Calculated properties

Q: What does transition-state theory on rev-vdW-DF2//r2SCAN+rVV10 give for the reaction N-H* + VOCl3 → N-VOCl2* + HCl (first ligand exchange) on β-Si<sub>3</sub>N<sub>4</sub>(0001) surface with 6.0 NH<sub>2</sub>/nm² and 6.0 NH/nm² (1.50 nm² cell) (remark: r2SCAN+rVV10 missed its lab check on barriers; the products lie above the transition state)?
A: The lg(r/s⁻¹) per free surface site, gas → TS, 1 Torr, 300 °C is 3.9, the lg(r/s⁻¹) per free surface site, gas → TS, 1 Torr, 400 °C is 3.4, the log10(k/s⁻¹) from the adsorbed state at 100 °C is 8.1, the log10(k/s⁻¹) from the adsorbed state at 200 °C is 9.0, the log10(k/s⁻¹) from the adsorbed state at 300 °C is 9.7 and the log10(k/s⁻¹) from the adsorbed state at 400 °C is 10.1.

Task: estimate the transition-state theory on HSE06-D3(BJ)//r2SCAN+rVV10 result for the reaction O-AlMe(OiPr)* + H2O → O-Al(OH)(OiPr)* + CH4 (co-reactant's ligand exchange; following O-H* + AlMe2(OiPr) → O-AlMe(OiPr)* + CH4; the grafted Al is bonded to one O and one OH of the surface) on non-crystalline Ta<sub>2</sub>O<sub>5</sub> with 4.7 surface OH per nm² (1.27 nm² cell) (remark: r2SCAN+rVV10 missed its lab check on barriers; one patch of a glass that a learned potential made).
Answer: lg(r/s⁻¹) per free surface site, gas → TS, 1 Torr, 100 °C -1.5, lg(r/s⁻¹) per free surface site, gas → TS, 1 Torr, 200 °C -0.8, lg(r/s⁻¹) per free surface site, gas → TS, 1 Torr, 300 °C -0.3, lg(r/s⁻¹) per free surface site, gas → TS, 1 Torr, 400 °C 0.1, log10(k/s⁻¹) from the adsorbed state at 100 °C 0.1 and log10(k/s⁻¹) from the adsorbed state at 200 °C 2.7

Q: What does transition-state theory on ωB97M-V//r2SCAN+rVV10 give for the etch step (*GeH)(*Si)2Si(OH) + HBr(g) → (*GeH)(*Si)SiBr(OH) + *SiH (HBr breaking the Si-Si back bond) on Si0.5Ge0.5(100), with OH on each dimer's Si and H on its Ge, on alternate sides of the row (at a site where one Si atom starts bonded to O at 1.66, Si at 2.35, Si at 2.37, Ge at 2.47 Å, 1.22 nm² cell) (remark: r2SCAN+rVV10 missed its lab check on barriers; a lower path may exist; one random arrangement of the alloy; other bonds change too)?
A: The log10 of the pseudo-first-order rate constant in s⁻¹ per free site, from the gas at 1 Torr and 25 °C is -14.9, the log10 of the pseudo-first-order rate constant in s⁻¹ per free site, from the gas at 1 Torr and 250 °C is -7.3, the log10 of the pseudo-first-order rate constant in s⁻¹ per free site, from the gas at 1 Torr and 600 °C is -3.2, the log10(k/s⁻¹) from the adsorbed state at 25 °C is -10.6, the log10(k/s⁻¹) from the adsorbed state at 250 °C is -0.6 and the log10(k/s⁻¹) from the adsorbed state at 600 °C is 4.7.

Q: What does transition-state theory on HSE06-D3(BJ)//r2SCAN+rVV10 give for the reaction O-InEt2* + H2O → O-InEt(OH)* + C2H6 (co-reactant's ligand exchange; following O-H* + InEt3 → O-InEt2* + C2H6; the grafted In is bonded to one O and one OH of the surface) on α-cristobalite SiO<sub>2</sub>(101) with a single-silanol surface concentration of 4.9 × 10¹⁴ cm⁻² (1.63 nm² cell) (remark: r2SCAN+rVV10 missed its lab check on barriers)?
A: The log_10 r for barrier crossing from the gas phase (r in s⁻¹ per unoccupied site, p = 1 Torr, T = 100 °C) is -2.7, the log_10 r for barrier crossing from the gas phase (r in s⁻¹ per unoccupied site, p = 1 Torr, T = 200 °C) is -1.7, the log_10 r for barrier crossing from the gas phase (r in s⁻¹ per unoccupied site, p = 1 Torr, T = 300 °C) is -1.0, the log_10 r for barrier crossing from the gas phase (r in s⁻¹ per unoccupied site, p = 1 Torr, T = 400 °C) is -0.6, the log10(k/s⁻¹) from the adsorbed state at 100 °C is -2.0 and the log10(k/s⁻¹) from the adsorbed state at 200 °C is 1.0.

Task: estimate the transition-state theory on ωB97M-V//r2SCAN+rVV10 result for the reaction AsH3(g) → AsH2* + H* (dissociative adsorption; AsH2 goes to the Ga atom and H to the Bi atom) at two bonded surface atoms (bare Ga and bare Bi) on clean GaAs(110) (1.35 nm² cell) (remark: r2SCAN+rVV10 missed its lab check on barriers).
Answer: lg(r/s⁻¹) per free surface site, gas → TS, 1 Torr, 400 °C -2.9, lg(r/s⁻¹) per free surface site, gas → TS, 1 Torr, 550 °C -1.8, lg(r/s⁻¹) per free surface site, gas → TS, 1 Torr, 700 °C -1.0, log10(k/s⁻¹) from the adsorbed state at 400 °C 3.1, log10(k/s⁻¹) from the adsorbed state at 550 °C 4.9 and log10(k/s⁻¹) from the adsorbed state at 700 °C 6.1

Task: estimate the transition-state theory on RPBE//r2SCAN+rVV10 result for the reaction NH3 → NH2* + H* (dissociative adsorption) on adsorbate-free Cu(100) (1.01 nm² cell) (remark: r2SCAN+rVV10 missed its lab check on barriers).
Answer: lg(r/s⁻¹) per free surface site, gas → TS, 1 Torr, 100 °C -13.5, lg(r/s⁻¹) per free surface site, gas → TS, 1 Torr, 200 °C -10.2, lg(r/s⁻¹) per free surface site, gas → TS, 1 Torr, 300 °C -8.0, lg(r/s⁻¹) per free surface site, gas → TS, 1 Torr, 400 °C -6.4, log10(k/s⁻¹) from the adsorbed state at 100 °C -6.8 and log10(k/s⁻¹) from the adsorbed state at 200 °C -2.8

Task: estimate the transition-state theory on ωB97M-V//r2SCAN+rVV10 with a CCSD(T) cluster correction result for the reaction H(g) + CH3* → CH4(g) (abstraction by a radical) at a surface C atom on otherwise H-terminated diamond(001)-(2×1) surface (a neighbouring C bears H, 1.01 nm² cell) (remark: r2SCAN+rVV10 missed its lab check on barriers).
Answer: lg(r/s⁻¹) per free surface site, gas → TS, 1 Torr, 700 °C -2.2, lg(r/s⁻¹) per free surface site, gas → TS, 1 Torr, 900 °C -0.8 and lg(r/s⁻¹) per free surface site, gas → TS, 1 Torr, 1100 °C 0.1

Task: estimate the transition-state theory on HSE06-D3(BJ)//r2SCAN+rVV10 result for the etch step (*Ge)2(*GeF)GeF + H2O(g) → (*Ge)2GeF(OH) + *GeHF (H2O breaking the Ge-Ge dimer bond) on Ge(100)-(2×1), with one F on each dimer atom (1.28 nm² cell) (remark: r2SCAN+rVV10 missed its lab check on barriers).
Answer: common logarithm of the rate in s⁻¹ per empty site for crossing the barrier from the gas at 1 Torr and 25 °C -1.5, common logarithm of the rate in s⁻¹ per empty site for crossing the barrier from the gas at 1 Torr and 250 °C 0.0, common logarithm of the rate in s⁻¹ per empty site for crossing the barrier from the gas at 1 Torr and 600 °C 1.0, log10(k/s⁻¹) for barrier crossing from the adsorbed state at 25 °C -0.7, log10(k/s⁻¹) for barrier crossing from the adsorbed state at 250 °C 4.9 and log10(k/s⁻¹) for barrier crossing from the adsorbed state at 600 °C 7.9

Q: What does transition-state theory on r2SCAN+rVV10 give for the reaction SiH4(g) → SiH3* + H* (dissociative adsorption; SiH3 goes to the Sb atom and H to the In atom) at two bonded surface atoms (bare In and bare Sb) on adsorbate-free InSb(110) (1.80 nm² cell) (remark: this method missed its lab check on barriers)?
A: The lg(r/s⁻¹) per free surface site, gas → TS, 1 Torr, 300 °C is -6.0, the lg(r/s⁻¹) per free surface site, gas → TS, 1 Torr, 400 °C is -4.7, the lg(r/s⁻¹) per free surface site, gas → TS, 1 Torr, 500 °C is -3.7, the log10(k/s⁻¹) from the adsorbed state at 300 °C is 0.7, the log10(k/s⁻¹) from the adsorbed state at 400 °C is 2.3 and the log10(k/s⁻¹) from the adsorbed state at 500 °C is 3.5.

Q: What does transition-state theory on rev-vdW-DF2//r2SCAN+rVV10 give for the reaction O-H* + GaMe2Cl → O-GaMeCl* + CH4 (first ligand exchange) on hydroxylated beta-Ga<sub>2</sub>O<sub>3</sub> (010) surface with 5.8 terminal and 5.8 bridging OH groups per square nanometre (1.37 nm² cell) (remark: r2SCAN+rVV10 missed its lab check on barriers; a lower path may exist)?
A: The lg(r/s⁻¹) per free surface site, gas → TS, 1 Torr, 200 °C is 0.2, the lg(r/s⁻¹) per free surface site, gas → TS, 1 Torr, 300 °C is 0.0, the lg(r/s⁻¹) per free surface site, gas → TS, 1 Torr, 400 °C is -0.1, the log10(k/s⁻¹) from the adsorbed state at 100 °C is -3.0, the log10(k/s⁻¹) from the adsorbed state at 200 °C is 0.3 and the log10(k/s⁻¹) from the adsorbed state at 300 °C is 2.4.

Task: estimate the transition-state theory on RPBE//r2SCAN+rVV10 result for the reaction SiCl2(g) + CH3* → CH2(SiHCl2)* (insertion in a surface bond) at a surface Si atom on 4H-SiC(11-20) passivated with hydrogen except at the sites involved (a neighbouring C bears H, 1.07 nm² cell) (remark: not checked against measurements; a higher saddle may lie on the way).
Answer: log_10 r for barrier crossing from the gas phase (r in s⁻¹ per unoccupied site, p = 1 Torr, T = 1100 °C) -5.7, log_10 r for barrier crossing from the gas phase (r in s⁻¹ per unoccupied site, p = 1 Torr, T = 1350 °C) -4.4 and log_10 r for barrier crossing from the gas phase (r in s⁻¹ per unoccupied site, p = 1 Torr, T = 1600 °C) -3.5

Task: estimate the transition-state theory on r2SCAN+rVV10 result for the reaction N2H4 → NHNH2* + H* (dissociative adsorption) on bare InP(110) facet (1.47 nm² cell) (remark: this method missed its lab check on barriers).
Answer: lg(r/s⁻¹) per free surface site, gas → TS, 1 Torr, 400 °C 0.5, log10(k/s⁻¹) from the adsorbed state at 100 °C -6.3, log10(k/s⁻¹) from the adsorbed state at 200 °C -2.5, log10(k/s⁻¹) from the adsorbed state at 300 °C 0.0 and log10(k/s⁻¹) from the adsorbed state at 400 °C 1.8

Task: estimate the transition-state theory on rev-vdW-DF2//r2SCAN+rVV10 result for the reaction Al(CH3)3(g) + H* → Al(CH3)2* + CH4(g) (exchange with a surface group; the molecule's C atom bonds to the surface group's H atom, and the rest of the molecule stays on the surface) at a surface N atom on InN(000-1) surface with hydrogen adatoms (H on three top atoms in four, 1.30 nm² cell) (remark: not checked against measurements).
Answer: lg(r/s⁻¹) per free surface site, gas → TS, 1 Torr, 550 °C 4.3, lg(r/s⁻¹) per free surface site, gas → TS, 1 Torr, 700 °C 3.7, log10(k/s⁻¹) from the adsorbed state at 400 °C 4.2, log10(k/s⁻¹) from the adsorbed state at 550 °C 6.0 and log10(k/s⁻¹) from the adsorbed state at 700 °C 7.3

Q: What does transition-state theory on rev-vdW-DF2//r2SCAN+rVV10 give for the reaction OH* + HCOOH → O2CH* + H2O (surface group's replacement) on hydroxylated rutile SnO<sub>2</sub> (110) surface with terminal and bridging OH densities of 4.7 and 4.7 nm⁻² respectively (1.29 nm² cell) (remark: not checked against measurements; sensitive to the slab's thickness)?
A: The lg(r/s⁻¹) per free surface site, gas → TS, 1 Torr, 100 °C is -4.5, the lg(r/s⁻¹) per free surface site, gas → TS, 1 Torr, 200 °C is -3.5, the lg(r/s⁻¹) per free surface site, gas → TS, 1 Torr, 300 °C is -2.8, the lg(r/s⁻¹) per free surface site, gas → TS, 1 Torr, 400 °C is -2.3, the log10(k/s⁻¹) from the adsorbed state at 100 °C is -1.1 and the log10(k/s⁻¹) from the adsorbed state at 200 °C is 1.7.

Q: What does transition-state theory on RPBE//r2SCAN+rVV10 give for the etch step H2O2(g) → H2O (near the surface, with no covalent bond to it) + O (on the site's own Si and its neighbour Si), with the surface's Si-Si (the named bond) parted (the first reaction of H2O2 near the Si-Si chain bond of (*Si)(*SiH)Si(OH)2; once the site has reacted with 1 H2O) on Si(110) with a monolayer of H (one on each outermost Si atom) (1.25 nm² cell) (remark: r2SCAN+rVV10 missed its lab check on barriers; another bond may react more easily)?
A: The common logarithm of the rate in s⁻¹ per empty site for crossing the barrier from the gas at 1 Torr and 25 °C is -9.2, the common logarithm of the rate in s⁻¹ per empty site for crossing the barrier from the gas at 1 Torr and 250 °C is -4.6, the common logarithm of the rate in s⁻¹ per empty site for crossing the barrier from the gas at 1 Torr and 600 °C is -1.9 and the log10(k/s⁻¹) for barrier crossing from the adsorbed state at 25 °C is -0.1.

Task: estimate the transition-state theory on r2SCAN+rVV10 result for the reaction Co(CO)3(NO) → Co(CO)2(NO)* + CO (neutral ligand's displacement) on hydroxyl-terminated α-Al<sub>2</sub>O<sub>3</sub>(0001), 15.3 bridging OH per nm² (1.37 nm² cell) (remark: not checked against measurements).
Answer: lg(r/s⁻¹) per free surface site, gas → TS, 1 Torr, 100 °C -11.1, lg(r/s⁻¹) per free surface site, gas → TS, 1 Torr, 200 °C -8.4, lg(r/s⁻¹) per free surface site, gas → TS, 1 Torr, 300 °C -6.6, lg(r/s⁻¹) per free surface site, gas → TS, 1 Torr, 400 °C -5.3, log10(k/s⁻¹) from the adsorbed state at 100 °C -5.2 and log10(k/s⁻¹) from the adsorbed state at 200 °C -1.3